Calculated properties

## polar orthorhombic hafnia (Pca21), point defect C_O, charge +1, spin 1/2, on the O site with 4 Hf at a mean 2.18 Å, about C1 symmetry, nucleus: O with 4 Hf at 2.14 to 2.22 Å, 2.78 Å from the atom with the most spin
r2SCAN on HSE06 geometries results
remark: the electron may be partly the host's own; in a test radical the isotropic part was over 25% off the all-electron value
¹⁷O hyperfine coupling (A_xx + A_yy + A_zz)/3: -9.10 MHz
¹⁷O anisotropic hfi parameter (A∥ − a)/2: -3.07 MHz

## α-quartz silicon dioxide, V_O-P_Si pair, charge 0, spin 1/2, about C1 symmetry, nucleus: O with 1 P at 1.60 Å and 1 Si at 1.63 Å, 3.43 Å from the atom with the most spin
DD-PBE0 on HSE06 geometries results
¹⁷O hyperfine coupling (A_xx + A_yy + A_zz)/3: 4.90 MHz
¹⁷O anisotropic hfi parameter (A∥ − a)/2: -3.54 MHz
¹⁷O NQCC: -7.77 MHz
atomic spin population (Voronoi partitioning): 0.020 electrons

## alpha-aluminum oxide, V_Al-C_Al pair, charge +3, spin 5/2, about C1 symmetry, nucleus: O with 3 Al at 1.86 to 1.94 Å, 4.12 Å from the atom with the most spin, mean of 2 alike
PBEsol on HSE06 geometries results
¹⁷O hyperfine coupling (A_xx + A_yy + A_zz)/3: -4.89 MHz
¹⁷O anisotropic hfi parameter (A∥ − a)/2: -17.5 MHz
¹⁷O NQCC: -8.38 MHz
atomic spin population (Voronoi partitioning): 0.578 electrons